- hexagonal Hf5BSb3 (space group P63/mcm, hexagonal): the bands' velocities (r2SCAN, with PBEsol's spin-orbit correction) Drude plasma frequency calculated with r2SCAN 2.10 eV
- Th3C2Cl (space group P63/mmc): the bands' velocities (r2SCAN, with PBEsol's spin-orbit correction) Drude plasma frequency calculated with r2SCAN 2.89 eV
- rhombohedral Pt2La3 (space group R-3, rhombohedral): DFT (r2SCAN) Drude plasma frequency calculated with r2SCAN 2.18 eV, 300 K resistivity of 8-nm-wide square nanowires calculated with the r²SCAN functional 242.0 μΩ·cm, ρph(77 K) from Ziman's formula with r2SCAN 49.68 μΩ·cm, τ_Drude (300 K, r2SCAN) 4.7 fs, temperature coefficient of the phonon-limited resistivity at 300 K in r2SCAN 0.339 % per K, ratio of the largest to the smallest principal resistivity 1.04
- orthorhombic TaSc4N5 (space group Immm, orthorhombic): DFT (r2SCAN) Drude plasma frequency calculated with r2SCAN 4.59 eV, 300 K resistivity of 8-nm-wide square nanowires calculated with the r²SCAN functional 37.3 μΩ·cm, ρph(77 K) from Ziman's formula with r2SCAN 7.51 μΩ·cm, τ_Drude (300 K, r2SCAN) 5.0 fs, temperature coefficient of the phonon-limited resistivity at 300 K in r2SCAN 0.391 % per K, resistivity anisotropy ρ_max/ρ_min (r2SCAN) 3.70
- tetragonal LaCaSi4 (space group I-4m2, tetragonal): DFT (r2SCAN) Drude plasma frequency calculated with r2SCAN 4.18 eV, 300 K resistivity of 8-nm-wide square nanowires calculated with the r²SCAN functional 34.8 μΩ·cm, ρph(77 K) from Ziman's formula with r2SCAN 3.77 μΩ·cm, τ_Drude (300 K, r2SCAN) 9.8 fs, phonon-limited (1/ρ)(dρ/dT) at T = 300 K 0.381 % per K, resistivity anisotropy ρ_max/ρ_min (r2SCAN) 3.54
- orthorhombic ZnTi3N (space group Cmcm, orthorhombic): DFT (r2SCAN) Drude plasma frequency calculated with r2SCAN 3.25 eV, 300 K resistivity of 8-nm-wide square nanowires calculated with the r²SCAN functional 28.9 μΩ·cm, ρph(77 K) from Ziman's formula with r2SCAN 4.48 μΩ·cm, τ_Drude (300 K, r2SCAN) 10.5 fs, temperature coefficient of the phonon-limited resistivity at 300 K in r2SCAN 0.401 % per K, ratio of the largest to the smallest principal resistivity 6.02
- Ti4BeN2 (space group Cmcm): DFT (r2SCAN) Drude plasma frequency calculated with r2SCAN 3.12 eV, 300 K resistivity of 8-nm-wide square nanowires calculated with the r²SCAN functional 29.7 μΩ·cm, ρph(77 K) from Ziman's formula with r2SCAN 2.17 μΩ·cm, τ_Drude (300 K, r2SCAN) 15.5 fs, temperature coefficient of the phonon-limited resistivity at 300 K in r2SCAN 0.447 % per K, resistivity anisotropy ρ_max/ρ_min (r2SCAN) 2.55
- orthorhombic Pd3NaSi2 (space group Imm2, orthorhombic): DFT (r2SCAN) Drude plasma frequency calculated with r2SCAN 3.11 eV, 300 K resistivity of 8-nm-wide square nanowires calculated with the r²SCAN functional 52.1 μΩ·cm, ρph(77 K) from Ziman's formula with r2SCAN 4.42 μΩ·cm, τ_Drude (300 K, r2SCAN) 18.0 fs, temperature coefficient of the phonon-limited resistivity at 300 K in r2SCAN 0.371 % per K, resistivity anisotropy ρ_max/ρ_min (r2SCAN) 1.07